Computed values

Formula & Space group & Case & Functional & Remark & Average high-frequency dielectric constant & Zero-frequency electronic refractive index (directional average) \\
\hline
Be$_2$Sn$_2$P$_3$As & C2 & (001)-plane biaxial strain: -2.4% & DFT-PBEsol & doubtful & 11.85 & 3.443 \\